First-principles data

| formula | space group | functional | remark | result |
|---|---|---|---|---|
| Sr₂YNbO₆ | C2/m | MACE-MPA-0+D3(BJ) (machine-learned potential) | - | shear modulus (Hill average) 63.56 GPa; Young's modulus (Hill average) 164.8 GPa; Poisson's ratio (Hill average) 0.297; longitudinal speed of sound in a polycrystal 6.485 km/s; transverse speed of sound in a polycrystal 3.487 km/s; elastic Debye temperature 476.5 K |
| Ca₂CdSe₂F₂ | P4̄m2 | DFT-LDA | - | shear modulus (Hill average) 32.04 GPa; Young's modulus (Hill average) 83.36 GPa; elastic constant C11 132.0 GPa; elastic constant C12 30.18 GPa; elastic constant C13 49.44 GPa |
| Zr2NiSi2 | P4/mbm | PET-OMat-S (machine-learned potential) | - | shear modulus (Hill average) 77.03 GPa; Young's modulus (Hill average) 195.8 GPa; elastic constant C11 203.6 GPa; elastic constant C12 84.60 GPa; elastic constant C13 126.5 GPa; elastic constant C33 215.3 GPa |
| Mn₄Pd₃Pt | P4/mmm | PET-OMat-S (machine-learned potential) | not the ground state | shear modulus (Hill average) 43.18 GPa; Young's modulus (Hill average) 115.6 GPa; elastic constant C11 163.5 GPa; elastic constant C12 74.11 GPa; elastic constant C13 116.5 GPa; elastic constant C33 145.7 GPa |
| LuNbAl4 | F-43m | MACE-MPA-0 (machine-learned potential) | - | shear modulus (Hill average) 85.52 GPa; Young's modulus (Hill average) 211.2 GPa; elastic constant C11 239.4 GPa; elastic constant C12 79.54 GPa; elastic constant C44 89.47 GPa; Poisson's ratio (Hill average) 0.235 |
| RbKO | F4̄3m | DFT (PBEsol) | - | shear modulus (Hill average) 10.14 GPa; Young's modulus (Hill average) 27.21 GPa; elastic constant C11 64.07 GPa; elastic constant C12 11.16 GPa; elastic constant C44 4.63 GPa |
| In₂PbGeTe₂ | Cm | r2SCAN+rVV10 | - | shear modulus (Hill average) 15.37 GPa; Young's modulus (Hill average) 38.90 GPa; Poisson's ratio (Hill average) 0.265 |
| Ag₄SiGeSe₅S | Cm | SevenNet-l3i5 (machine-learned potential) | - | shear modulus (Hill average) 9.31 GPa; Young's modulus (Hill average) 26.05 GPa; highest zone-centre vibration of the computed cell 400.1 cm⁻¹; energy of mixing from Ag4SiGeSe6 and Ag4SiGeS6 in the Cm structure 9.182 meV/atom; Poisson's ratio (Hill average) 0.399; longitudinal speed of sound in a polycrystal 3.258 km/s |
| Ta₆NiPt | Pm3̄ | hybrid DFT (HSE06) | - | shear modulus (Hill average) 110.0 GPa; Young's modulus (Hill average) 284.6 GPa; highest zone-centre vibration of the computed cell 278.9 cm⁻¹; energy of mixing from Ta3Pt and Ta3Ni in the Pm-3n structure -3.425 meV/atom; Poisson's ratio (Hill average) 0.294; longitudinal speed of sound in a polycrystal 4.762 km/s |
| LuTaN₂ | P6₃/mmc | MACE-MPA-0 (machine-learned potential) | - | shear modulus (Hill average) 199.1 GPa; Young's modulus (Hill average) 494.7 GPa; elastic constant C11 585.7 GPa; elastic constant C12 213.4 GPa; elastic constant C13 165.1 GPa; elastic constant C33 622.6 GPa |
| NaGaS2 | P-3m1 | PET-MAD-S 1.6 (machine-learned potential) | - | shear modulus (Hill average) 27.40 GPa; Young's modulus (Hill average) 71.12 GPa; elastic constant C11 120.6 GPa; elastic constant C12 55.42 GPa; elastic constant C13 20.38 GPa; elastic constant C33 103.5 GPa |
| BaSrSn | F4̄3m | DFT-LDA | - | shear modulus (Hill average) 11.93 GPa; Young's modulus (Hill average) 31.08 GPa; elastic constant C11 48.07 GPa; elastic constant C12 15.35 GPa; elastic constant C44 9.64 GPa |
| Rh₂CuAl | P4/mmm | MACE-MPA-0 (machine-learned potential) | - | shear modulus (Hill average) 90.22 GPa; Young's modulus (Hill average) 233.4 GPa; elastic constant C11 329.0 GPa; elastic constant C12 90.10 GPa; elastic constant C13 153.2 GPa; elastic constant C33 247.0 GPa |
| La₃Au₃Bi₂SbH₃ | R3 | PET-OMAD-S (machine-learned potential) | - | shear modulus (Hill average) 26.19 GPa; Young's modulus (Hill average) 69.24 GPa; elastic constant C11 125.9 GPa; elastic constant C12 56.34 GPa; elastic constant C13 47.14 GPa; elastic constant C33 66.76 GPa |
| LaGaTeSe | Pmc2₁ | PET-OMat-S (machine-learned potential) | - | shear modulus (Hill average) 31.40 GPa; Young's modulus (Hill average) 78.34 GPa; highest zone-centre vibration of the computed cell 187.0 cm⁻¹; energy of mixing from LaGaSe2 and LaGaTe2 in the Pmc21 structure -1.302 meV/atom; Poisson's ratio (Hill average) 0.247; longitudinal speed of sound in a polycrystal 3.848 km/s |
| YAuSSe | Cmm2 | MACE-MPA-0 (machine-learned potential) | - | shear modulus (Hill average) 24.09 GPa; Young's modulus (Hill average) 63.78 GPa; Poisson's ratio (Hill average) 0.324; longitudinal speed of sound in a polycrystal 3.597 km/s; transverse speed of sound in a polycrystal 1.836 km/s; elastic Debye temperature 215.2 K |
| Ba₄Zn₃HgAs₄ | P1 | MACE-MPA-0 (machine-learned potential) | - | shear modulus (Hill average) 14.44 GPa; Young's modulus (Hill average) 38.07 GPa; Poisson's ratio (Hill average) 0.319; longitudinal speed of sound in a polycrystal 3.067 km/s; transverse speed of sound in a polycrystal 1.583 km/s; elastic Debye temperature 170.0 K |
| NaAlS₂ | C2/c | MACE-MPA-0 (machine-learned potential) | - | shear modulus (Hill average) 16.12 GPa; Young's modulus (Hill average) 40.19 GPa; Poisson's ratio (Hill average) 0.246; longitudinal speed of sound in a polycrystal 4.758 km/s; transverse speed of sound in a polycrystal 2.760 km/s; elastic Debye temperature 323.6 K |
| HfZr2VN4 | I4/mmm | PET-OMat-S (machine-learned potential) | not the ground state | shear modulus (Hill average) 128.9 GPa; Young's modulus (Hill average) 328.6 GPa; elastic constant C11 498.6 GPa; elastic constant C12 120.8 GPa; elastic constant C13 110.8 GPa; elastic constant C33 504.3 GPa |
| LiGeNO | R3m | SevenNet-l3i5 (machine-learned potential) | - | shear modulus (Hill average) 52.35 GPa; Young's modulus (Hill average) 132.6 GPa; elastic constant C11 252.6 GPa; elastic constant C12 87.16 GPa; elastic constant C13 29.46 GPa; elastic constant C33 125.4 GPa |
| GaAl2P2Sb | I-4m2 | PET-MAD-S 1.6 (machine-learned potential) | - | shear modulus (Hill average) 38.44 GPa; Young's modulus (Hill average) 96.93 GPa; elastic constant C11 120.4 GPa; elastic constant C12 28.79 GPa; elastic constant C13 51.02 GPa; elastic constant C33 106.0 GPa |
| BaLaGa₂Ge₂ | P3̄m1 | PET-OMat-S (machine-learned potential) | - | shear modulus (Hill average) 37.58 GPa; Young's modulus (Hill average) 90.42 GPa; elastic constant C11 104.6 GPa; elastic constant C12 21.91 GPa; elastic constant C13 31.96 GPa; elastic constant C33 77.65 GPa |
| CaRh₃InGe | P6̄m2 | PET-OMAD-S (machine-learned potential) | - | shear modulus (Hill average) 47.96 GPa; Young's modulus (Hill average) 127.8 GPa; elastic constant C11 154.3 GPa; elastic constant C12 85.24 GPa; elastic constant C13 115.1 GPa; elastic constant C33 264.3 GPa |
| Cs2ZrBrCl5 | Cm | DFT (PBEsol) | - | shear modulus (Hill average) 6.02 GPa; Young's modulus (Hill average) 15.53 GPa; highest zone-centre vibration of the computed cell 310.5 cm⁻¹; energy of mixing from Cs2ZrCl6 and Cs2ZrBr6 in the P-3m1 structure 2.448 meV/atom; Poisson's ratio (Hill average) 0.291; longitudinal speed of sound in a polycrystal 2.365 km/s |
| Mo2SbP | Pmn21 | PET-MAD-S 1.6 (machine-learned potential) | - | shear modulus (Hill average) 93.16 GPa; Young's modulus (Hill average) 234.7 GPa; Poisson's ratio (Hill average) 0.260; longitudinal speed of sound in a polycrystal 5.836 km/s; transverse speed of sound in a polycrystal 3.325 km/s; elastic Debye temperature 428.1 K |
| Sc₆Co₃NiZn₂ | I4mm | PET-OMat-S (machine-learned potential) | - | shear modulus (Hill average) 41.69 GPa; Young's modulus (Hill average) 108.8 GPa; highest zone-centre vibration of the computed cell 275.3 cm⁻¹; energy of mixing from Sc3Co2Zn and Sc3Ni2Zn in the P4/mmm structure 4.551 meV/atom; Poisson's ratio (Hill average) 0.305; longitudinal speed of sound in a polycrystal 5.284 km/s |
| KFeF₆ | R3̄m | DFT (PBEsol) | - | shear modulus (Hill average) 6.88 GPa; Young's modulus (Hill average) 18.10 GPa; elastic constant C11 25.57 GPa; elastic constant C12 13.07 GPa; elastic constant C13 8.55 GPa; elastic constant C33 35.53 GPa |
| TaVSi₂As₂ | P4mm | PET-OMAD-S (machine-learned potential) | - | shear modulus (Hill average) 106.0 GPa; Young's modulus (Hill average) 259.2 GPa; elastic constant C11 256.3 GPa; elastic constant C12 113.6 GPa; elastic constant C13 89.27 GPa; elastic constant C33 308.5 GPa |
| Sc4AlC2Sb | P-6m2 | MACE-MPA-0 (machine-learned potential) | - | shear modulus (Hill average) 46.56 GPa; Young's modulus (Hill average) 116.3 GPa; elastic constant C11 159.0 GPa; elastic constant C12 59.50 GPa; elastic constant C13 35.51 GPa; elastic constant C33 126.6 GPa |
| Rb₂SeCl₄I₂ | I4/m | DFT (PBEsol) | - | shear modulus (Hill average) 2.70 GPa; Young's modulus (Hill average) 7.46 GPa; elastic constant C11 19.21 GPa; elastic constant C12 6.92 GPa; elastic constant C13 9.25 GPa |
| Zn6SeTe5 | P3m1 | Stillinger-Weber (force field) | - | shear modulus (Hill average) 23.39 GPa; Young's modulus (Hill average) 61.96 GPa; elastic constant C11 91.13 GPa; elastic constant C12 45.01 GPa; elastic constant C13 40.55 GPa; elastic constant C33 94.95 GPa |
| HfTiAsP | P6₃mc | PET-OMat-S (machine-learned potential) | - | shear modulus (Hill average) 83.40 GPa; Young's modulus (Hill average) 206.1 GPa; elastic constant C11 206.1 GPa; elastic constant C12 72.76 GPa; elastic constant C13 96.79 GPa; elastic constant C33 229.6 GPa |